Computed values

compound & space group & lab value & theory & remark & result \\
\hline
InxAl1−xAs (x = 0.625)/In0.125Ga0.875As0.125Sb0.875, pseudomorphic on InP(001) & - & - & HSE06+SOC & - & conduction band step from the first layer to the second layer 0.347 eV; valence band step from the second layer to the first layer -0.978 eV; calculated energy gap of the first layer 1.15 eV; calculated energy gap of the second layer 0.517 eV \\
P6422 TaSi2(10-10) on P63/mmc BN(0001), fit 2 & - & - & r2SCAN+rVV10 with HSE06 band edges & this method failed a lab check: a barrier's change between two metals on one substrate & n-type Schottky barrier height 2.02 eV; p-type Schottky barrier height 3.50 eV \\
rhombohedral Al2O3 (0001) grown on hexagonal GaS (0001) & - & - & r2SCAN+rVV10 & - & interface separation energy 0.383 J/m2; shortest nearest-neighbour distance across the interface 2.73 Å; interface dipole potential 0.433 eV \\
Fm-3m KCl(110) on P21/c Ba2TiO4(10-1) & - & - & r2SCAN+rVV10 & - & interface separation energy 0.681 J/m2; shortest nearest-neighbour distance across the interface 2.57 Å; interface dipole potential 0.255 eV \\
I-42d AgInTe2(001) on Fm-3m PbTe(100) & - & - & r2SCAN+rVV10 with HSE06 band edges & - & valence band step from the substrate to the film -0.900 eV; conduction band step from the substrate to the film -0.488 eV \\
tetragonal MgF2 (100) grown on cubic NaF (100) & - & - & r2SCAN+rVV10 & - & interface separation energy 0.266 J/m2; shortest nearest-neighbour distance across the interface 2.03 Å; interface dipole potential 1.80 eV \\
cubic NaF (100)/hexagonal LiO (10-10) heterointerface, fit 3 & - & - & r2SCAN+rVV10 with HSE06 band edges & - & valence band step from the substrate to the film -3.36 eV; conduction band step from the substrate to the film 1.12 eV \\
B1 MgO (100) grown on tetragonal FeGa3 (001) & - & - & r2SCAN+rVV10 & - & interface separation energy 0.861 J/m2; shortest nearest-neighbour distance across the interface 2.09 Å; interface dipole potential -1.51 eV \\
a-SiO2–4H-SiC interface & - & the interface of SiO2 with SiC (4H): valence band offset = 2.9 eV (SiC's edge is the higher, (0001) face, internal photoemission) & r2SCAN with hybrid band edges & a learned potential made the glass & valence band discontinuity (barrier for holes) 3.52 eV \\
In0.5625Ga0.4375As/In0.4375Al0.5625As0.1875P0.8125 on InP(001) & - & - & HSE06+SOC & - & conduction band step from the first layer to the second layer 0.649 eV; valence band step from the second layer to the first layer 0.497 eV; calculated energy gap of the first layer 0.601 eV; calculated energy gap of the second layer 1.75 eV \\
rhombohedral CaCO3 (10-11) covered by orthorhombic Cu2SnTe3 (121) & - & - & r2SCAN+rVV10 with HSE06 band edges & this method failed a lab check: a barrier's change between two metals on one substrate & n-type Schottky barrier height 3.39 eV; p-type Schottky barrier height 3.74 eV \\
Fm-3m YSb(100) on F-43m SiGe(110) & - & - & r2SCAN+rVV10 & - & shortest nearest-neighbour distance across the interface 2.67 Å; interface dipole potential -0.858 eV \\
F-43m GaN(100) on P4/nmm LaSF(001) & - & - & r2SCAN+rVV10 & - & interface separation energy 2.08 J/m2; shortest nearest-neighbour distance across the interface 1.69 Å; interface dipole potential 2.32 eV \\
α-CaF2 (110) grown on cubic CdTe (110) & - & - & r2SCAN+rVV10 & - & interface separation energy 0.257 J/m2; shortest nearest-neighbour distance across the interface 2.26 Å; interface dipole potential -1.23 eV \\
Fd-3m YNi2(111) on Fd-3m C(111) & - & - & r2SCAN+rVV10 with HSE06 band edges & this method failed a lab check: a barrier's change between two metals on one substrate & n-type Schottky barrier height 4.14 eV; p-type Schottky barrier height 1.17 eV \\
rhombohedral In6WO12 (11-20)/cubic BaS (100) heterointerface & - & - & r2SCAN+rVV10 with HSE06 band edges & - & valence band step from the substrate to the film -1.13 eV; conduction band step from the substrate to the film -0.474 eV \\
tetragonal SnO2 (100) grown on zircon-type NbBO4 (110) & - & - & r2SCAN+rVV10 & - & interface separation energy 1.77 J/m2; shortest nearest-neighbour distance across the interface 1.97 Å; interface dipole potential 0.218 eV \\
fcc Cu (111) grown on C-type Lu2Si2O7 (110) & - & - & r2SCAN+rVV10 & this method failed a lab check: work of separation & interface separation energy 0.910 J/m2 \\
cubic K2SiF6 (111) grown on rhombohedral In6WO12 (0001) & - & - & r2SCAN+rVV10 & - & interface separation energy 0.305 J/m2; shortest nearest-neighbour distance across the interface 2.71 Å; interface dipole potential -0.807 eV \\
Zn5O4 & P-4m2 & - & r2SCAN & - & atomic volume 13 Å³/atom \\
hexagonal Hf (0001) grown on hexagonal AlN (0001)A, fit 3 & - & - & r2SCAN+rVV10 & - & shortest nearest-neighbour distance across the interface 2.03 Å; interface dipole potential -0.505 eV \\
Cu3Au-type NbIr3 (110) grown on orthorhombic MoO3 (100) & - & - & r2SCAN+rVV10 & this method failed a lab check: work of separation & interface separation energy 1.97 J/m2 \\
InxGa1−xAs (x = 0.6875)/In0.1875Al0.8125As0.6875Sb0.3125, pseudomorphic on InP(001) & - & - & HSE06+SOC & - & conduction band step from the first layer to the second layer 1.06 eV; valence band step from the second layer to the first layer 0.0849 eV; calculated energy gap of the first layer 0.477 eV; calculated energy gap of the second layer 1.62 eV \\
bct In (001) grown on hexagonal AlN (11-20) & - & - & r2SCAN+rVV10 & this method failed a lab check: work of separation & interface separation energy 1.05 J/m2 \\